{"compound": "SrRh2B2", "space_group": "Fddd", "system": "p-type conduction", "method": "HSE06 with spin–orbit coupling", "highest power factor over relaxation time (300 K) [×10¹⁰ W/(m K² s)]": 2.1, "highest power factor over relaxation time (600 K) [×10¹⁰ W/(m K² s)]": 11, "highest power factor over relaxation time (900 K) [×10¹⁰ W/(m K² s)]": 20}
{"compound": "Sc2Ti2O7", "space_group": "C2/m", "system": "p-type conduction", "method": "HSE06 with spin–orbit coupling", "highest power factor over relaxation time (300 K) [×10¹⁰ W/(m K² s)]": 25, "highest power factor over relaxation time (600 K) [×10¹⁰ W/(m K² s)]": 39, "highest power factor over relaxation time (900 K) [×10¹⁰ W/(m K² s)]": 43}